Calculated properties

HSE06 predicts that a (10-10)-oriented NiAl₆ surface in R-3 (10.5 Å thick film) has a theoretical bandgap energy of 0.00 eV.
AM05 predicts that a neutral Ge vacancy (site 6 of 6) in SnSi6CGe6 in P1 (28-atom cell) has an average DOS within approximately ±0.4 eV of the Fermi level of 0.199 states/eV per atom.
r2SCAN predicts that a (010)-oriented TiSi2-type TiGe₂ surface (4.3 Å thick film) has a ⟨dNN⟩ of 2.613 Å, an extent of the slab's atomic coordinates along the surface normal of 3.442 Å and a separation of the closest pair of atoms of 2.603 Å.
HSE06 predicts that Bi on the S site (site 1 of 3) in WSn₃S₅Se₃ in Cm (1 out of 10) has an average DOS within approximately ±0.4 eV of the Fermi level of 0.095 states/eV per atom.